When a Te(i)^{×} center in Be5S8Te2Zn5 (Cm) (40-atom supercell) is calculated with DFT-HSE06, the maximum change in position of a host atom is 1.295 Å.